Computed values

* cubic perovskite calcium zirconate: r²SCAN0 net magnetization 0.0 Bohr magnetons per atom
* BaPdS2 (Cmcm): HSE net magnetization 0.0 Bohr magnetons per atom
* AlAsSe3 (Cmc21): rev-vdW-DF2 net magnetization 0.0 Bohr magnetons per atom
* MnSbO3 (Pnma): r²SCAN+U net magnetization 0.0 Bohr magnetons per atom
* Fe3Au (P4/mmm): r²SCAN net magnetization 2.2 Bohr magnetons per atom
* Mo6ZnSi (Pm-3): r²SCAN net magnetization 0.0 Bohr magnetons per atom
* RbCuTe (P4/nmm): r²SCAN+rVV10 net magnetization 0.0 Bohr magnetons per atom
* Cs3AuPb4 (Pmmn): HSEsol net magnetization 0.0 Bohr magnetons per atom